- amorphous SiO2 with 4.1 OH/nm², tetrakis(ethylmethylamido)hafnium adsorbed on a full inhibitor layer of (dimethylamino)trimethylsilane (bound by SiMe3(NMe2) + H* → SiC3H9* + C2H7N; 2.8 per nm²), lateral cell area: 1.45 nm²: r²SCAN+rVV10 (remark: one patch of a glass that a learned potential made; the slab has a lower form) nearest-neighbour distance from the molecule's H to surface O 2.48 Å, elevation of the precursor's Hf above the highest non-hydrogen atom of the undisturbed layer 2.6 Å, Bader net charge of the adsorbate 0.00 e